Formula; System; Functional; Mean nearest-neighbour distance [Å]; Separation of the film's two opposite outermost atomic planes [Å]; Shortest interatomic distance d_min [Å]
rhombohedral Ni3S2; (0001) face, d_slab = 7.0 Å; PBEsol; 2.189; 5.926; 2.154